First-principles data

Crystal, Symmetry, Case, Theory, Remark, Result
Cd2 Mn1 S4 Zn1, Cm, -, MACE-MPA-0 (machine-learned potential), -, volume 23.6 Å³ per atom
ordered AlAs0.5Sb0.5, R3m, -2% uniaxial strain along [11-20], PET-MAD-S 1.6 (machine-learned potential), -, lowest optical phonon frequency at Γ (imaginary shown as negative) 61.36 cm-1
WO3, Cmcm, +0.8% biaxial strain in the (010) plane, vdW-DF-cx, -, energy difference ΔE with respect to the unstrained lattice 1.857 meV per atom; half-trace of the in-plane stress tensor (compression negative) 2.623 GPa
Co1 Mn1 O6 Y2, P-6m2, -2% biaxial strain in the (11-20) plane, r²SCAN, "not the ground state; doubtful: the cells may differ in a second way, such as a distortion that only some of them made, so their differences needn't come from the stated change", "near-Fermi-level density of states (DOS, window half-width ≈ 0.2 eV) 0.108 states/eV per atom; spin polarisation near the Fermi level 35.45 %; maximum local spin moment 3.165 Bohr magnetons"